Crystal	Symmetry	Method	Remark	Result
Rb2MgSnSe4	I-4	rMGGAC	doubtful: the run may have ended in a false, metastable or unconverged electronic or spin state	harmonic mean of the directional hole effective masses 0.968 m0
monoclinic Li$_{2}$PbGeS$_{3}$Se	Cm	TASK	doubtful	harmonic mean of the directional hole effective masses 0.571 m0
rhombohedral copper(I) nitrate (CuNO$_{3}$)	R-3c	vdW-DF2	-	harmonic mean of the directional hole effective masses 2.369 m0; Hill shear modulus 17.66 GPa; VRH Young's modulus 48.34 GPa; C11 101.4 GPa; C12 60.63 GPa
cubic hafnium iridium bismuth antimonide (Hf$_{4}$Ir$_{4}$BiSb$_{3}$)	P-43m	r2SCAN-L	-	harmonic mean of the directional hole effective masses 0.226 m0; energy relative to the composition-weighted average of HfIrSb and HfIrBi in their F-43m forms 3.032 meV per atom
Cu3Sc3SiSe8	P-4	WC	doubtful	harmonic mean of the directional hole effective masses 3.074 m0
ZnY4Se7	Cm	PBEsol+U	-	harmonic mean of the directional hole effective masses 0.500 m0
monoclinic Rb$_{2}$NaInI$_{2}$Cl$_{2}$	P2/m	r2SCAN+SOC	doubtful	harmonic mean of the directional hole effective masses 1.685 m0
Sr2Zn2Sb2O	P63/mmc	DFT (r2SCAN)	-	harmonic mean of the directional hole effective masses 0.159 m0
tetragonal Na$_{5}$PS	P4/mmm	BEEF-vdW	doubtful	harmonic mean of the directional hole effective masses 0.763 m0
Na2TlInF6	R3	DFT (r2SCAN)	doubtful	harmonic mean of the directional hole effective masses 3.351 m0
orthorhombic calcium barium titanium oxide (CaBaTi$_{2}$O$_{6}$)	Amm2	MN15-L	doubtful	harmonic mean of the directional hole effective masses 1.274 m0
trigonal Ti$_{3}$S$_{5}$O	P31m	HSE06+D3(BJ)	-	harmonic mean of the directional hole effective masses 0.578 m0
Al2CS	P-4m2	mBEEF	-	harmonic mean of the directional hole effective masses 0.505 m0
trigonal magnesium lead selenide (MgPbSe$_{2}$)	P-3m1	vdW-DF3-opt2	-	harmonic mean of the directional hole effective masses 0.248 m0
rhombohedral magnesium cadmium zinc sulfide (MgCd$_{2}$ZnS$_{4}$)	R3m	r2SCAN+D4	-	harmonic mean of the directional hole effective masses 0.526 m0
Na2SnGeCl6	R3	DFT-PBEsol	doubtful	harmonic mean of the directional hole effective masses 0.799 m0
orthorhombic rubidium strontium tantalum oxide (RbSr$_{2}$TaO$_{5}$)	Immm	DFT-PBEsol	doubtful: two programs disagree under PBEsol	harmonic mean of the directional hole effective masses 2.558 m0
KRb3Sr4Bi3As	I4mm	optPBE-vdW	doubtful	harmonic mean of the directional hole effective masses 0.981 m0
monoclinic gallium aluminum bismuth antimonide (Ga$_{3}$Al$_{2}$Bi$_{2}$Sb$_{3}$)	C2	hybrid DFT (HSE06)	-	harmonic mean of the directional hole effective masses 0.063 m0; energy relative to the composition-weighted average of Ga$_{3}$Al$_{2}$Sb$_{5}$ and Ga$_{3}$Al$_{2}$Bi$_{5}$ in their C2 forms 5.967 meV per atom
LiLa2TaS4O2	P1	r2SCAN+D3(BJ)-ATM	-	harmonic mean of the directional hole effective masses 0.818 m0
tetragonal KTlH$_{2}$F$_{4}$	I422	vdW-DF2	-	harmonic mean of the directional hole effective masses 1.043 m0
Rb2K2CdSb2	R-3m	DFT-PBEsol	-	harmonic mean of the directional hole effective masses 1.360 m0; Hill shear modulus 5.95 GPa; VRH Young's modulus 15.37 GPa; C11 22.43 GPa; C12 7.68 GPa
tetragonal silver gallium aluminum selenide (Ag$_{2}$GaAlSe$_{4}$)	I-42m	DFT-PBEsol	doubtful: the gap is so narrow that the bands may be inverted	harmonic mean of the directional hole effective masses 0.106 m0
RbHI2	I4/mcm	DFT (LDA)	-	harmonic mean of the directional hole effective masses 0.817 m0
RbK2Cu3P2	R-3m	OFR2	-	harmonic mean of the directional hole effective masses 0.769 m0
triclinic Ba$_{4}$As$_{9}$P$_{3}$	P1	DFT (r2SCAN)	doubtful	harmonic mean of the directional hole effective masses 0.960 m0
monoclinic BaAu$_{2}$SnO$_{2}$Se$_{2}$	C2	BEEF-vdW	-	harmonic mean of the directional hole effective masses 0.980 m0
cubic NaBaScWO$_{6}$	F-43m	DFT (LDA)	doubtful	harmonic mean of the directional hole effective masses 1.500 m0
tetragonal Sb$_{3}$O$_{4}$Br	P4/mmm	hybrid DFT (HSE06)	doubtful	harmonic mean of the directional hole effective masses 1.157 m0
Ca4AsSe2Cl	I4/mmm	DFT-PBEsol	doubtful	harmonic mean of the directional hole effective masses 0.508 m0
monoclinic sodium copper oxide (NaCu$_{3}$O$_{2}$)	P2	DFT (r2SCAN)	doubtful	harmonic mean of the directional hole effective masses 1.017 m0
trigonal yttrium silver selenide (YAgSe$_{2}$)	P-3m1	DFT-PBEsol	-	harmonic mean of the directional hole effective masses 0.280 m0; Hill shear modulus 22.25 GPa; VRH Young's modulus 60.19 GPa; C11 106.7 GPa; C12 48.09 GPa